According to optB88-vdW//r2SCAN+rVV10, tetrakis(dimethylamido)molybdenum adsorbed on methylated amorphous SiO2 (a model of SiOCH), with 2.8 Si-CH3 and 1.4 OH per nm² (1.45 nm² cell) (remark: not checked against measurements; one patch of a glass that a learned potential made; the slab may have a lower form) has a molecular E_ads, negative for exothermic adsorption of -1.14 eV.